Simulation summary

At the transition-state theory on rev-vdW-DF2//r2SCAN+rVV10 level, the reaction O-H* + MoOCl4 → O-MoOCl3* + HCl at a full inhibitor layer of (dimethylamino)trimethylsilane (bound by SiMe3(NMe2) + H* → SiC3H9* + C2H7N; 2.8 per nm²), less one molecule per cell, on amorphous SiO2 with 4.1 OH per nm² (1.45 nm² cell, gas at 10 Pa) (remark: not checked against measurements; one patch of a glass that a learned potential made; the slab has a lower form; with estimated vibrations) shows a lg(r_net / s⁻¹) per site, competing pathways excluded, T = 250 °C of -4.5, a lg(r_net / s⁻¹) per site, competing pathways excluded, T = 400 °C of -3.6 and a lg(r_net / s⁻¹) per site, competing pathways excluded, T = 550 °C of -3.0.

At the transition-state theory on HSE06-D3(BJ)//r2SCAN+rVV10 level, the reaction [CH3O3S]* + Ru(tmm)(CO)3 → [CH3O3S]Ru(tmm)(CO)2* + CO (Ru(tmm)(CO)3 = tricarbonyl(trimethylenemethane)ruthenium) at a full inhibitor layer of methanesulfonic acid (bound by MeSO3H + NH2* → CH3SO3* + NH3; 3.4 per nm²) on amorphous Si3N4 with 4.3 NH2 and 4.3 NH per nm² (1.16 nm² cell, gas at 10 Pa) (remark: not checked against measurements; an unconfirmed saddle; its edge-sharing tetrahedra may be unusually reactive; one patch of a glass that a learned potential made; the slab has a lower form; with estimated vibrations) shows a lg(r_net / s⁻¹) per site, competing pathways excluded, T = 150 °C of -16.2, a lg(r_net / s⁻¹) per site, competing pathways excluded, T = 250 °C of -13.1 and a lg(r_net / s⁻¹) per site, competing pathways excluded, T = 350 °C of -11.0.

At the transition-state theory on ωB97M-V//r2SCAN+rVV10 level, the reaction O-H* + HfCl4 → O-HfCl3* + HCl at a full inhibitor layer of trimethoxy(propyl)silane (bound by Si(nPr)(OMe)3 + H* → SiC5H13O2* + CH4O; 2.5 per nm²) on amorphous HfO₂ film surface with an areal OH density of 6.7/nm² (1.19 nm² cell, gas at 10 Pa) (remark: not checked against measurements; from a constrained structure, not a true saddle; one patch of a glass that a learned potential made; the true top may be higher; with estimated vibrations) shows a lg(r_net / s⁻¹) per site, competing pathways excluded, T = 150 °C of -6.3, a lg(r_net / s⁻¹) per site, competing pathways excluded, T = 250 °C of -4.3 and a lg(r_net / s⁻¹) per site, competing pathways excluded, T = 350 °C of -3.8.

At the transition-state theory on r2SCAN+rVV10 level, the reaction [C2H3O2]* + TiCl4 → Cl* + [C2H3O2]TiCl3* at a full inhibitor layer of acetic acid (bound by AcOH → C2H3O2* + ½ H2; 7.6 per nm²), less one molecule per cell, on pristine Ru(0001) (1.57 nm² cell, gas at 10 Pa) (remark: not checked against measurements; from a constrained structure, not a true saddle; the product can fall back, so it assumes a further step that takes 1 s; with estimated vibrations) shows a lg(r_net / s⁻¹) per site, competing pathways excluded, T = 150 °C of 4.0, a lg(r_net / s⁻¹) per site, competing pathways excluded, T = 250 °C of 2.7 and a lg(r_net / s⁻¹) per site, competing pathways excluded, T = 350 °C of 0.3.

According to transition-state theory on optB88-vdW//r2SCAN+rVV10, the reaction O-H* + MoO2Cl2 → O-MoO2Cl* + HCl at a full inhibitor layer of hexafluoroacetylacetone (enol) (bound by Hhfac + OH* → C5HO2F6* + H2O; 2.7 per nm²), less one molecule per cell, on amorphous Al₂O₃ film surface with an areal OH density of 7.2/nm² (1.11 nm² cell, gas at 10 Pa) (remark: not checked against measurements; one patch of a glass that a learned potential made; the slab has a lower form; with estimated vibrations) has a lg(r_net / s⁻¹) per site, competing pathways excluded, T = 250 °C of -1.8, a lg(r_net / s⁻¹) per site, competing pathways excluded, T = 400 °C of -2.0 and a lg(r_net / s⁻¹) per site, competing pathways excluded, T = 550 °C of -2.1.

At the transition-state theory on rev-vdW-DF2//r2SCAN+rVV10 level, the reaction Ru(tmm)(CO)3 → Ru(tmm)(CO)2* + CO* (Ru(tmm)(CO)3 = tricarbonyl(trimethylenemethane)ruthenium) at a full inhibitor layer of trimethoxy(propyl)silane (bound by Si(nPr)(OMe)3 → SiC5H13O2* + CH3O*; 1.7 per nm²), less one molecule per cell, on clean TiN(100) surface (1.78 nm² cell, gas at 10 Pa) (remark: not checked against measurements; the product can fall back, so it assumes a further step that takes 1 s; with estimated vibrations) shows a lg(r_net / s⁻¹) per site, competing pathways excluded, T = 150 °C of -8.2, a lg(r_net / s⁻¹) per site, competing pathways excluded, T = 250 °C of -9.2 and a lg(r_net / s⁻¹) per site, competing pathways excluded, T = 350 °C of -9.9.

According to transition-state theory on rev-vdW-DF2//r2SCAN+rVV10, the reaction Hf(MeCp)2Me(OMe) → C14H19HfO* + H* (by C-H scission; Hf(MeCp)2Me(OMe) = methoxo(methyl)bis(methylcyclopentadienyl)hafnium) at a full inhibitor layer of bis(dimethylamino)dimethylsilane (bound by SiMe2(NMe2)2 → SiC4H12N* + C2H6N*; 1.3 per nm²) on pristine W(110) (1.48 nm² cell, gas at 10 Pa) (remark: not checked against measurements; assumes that the H is carried off; the inhibitors move aside, over an unknown barrier; with estimated vibrations) has a lg(r_net / s⁻¹) per site, competing pathways excluded, T = 150 °C of -9.8, a lg(r_net / s⁻¹) per site, competing pathways excluded, T = 250 °C of -8.8 and a lg(r_net / s⁻¹) per site, competing pathways excluded, T = 350 °C of -8.0.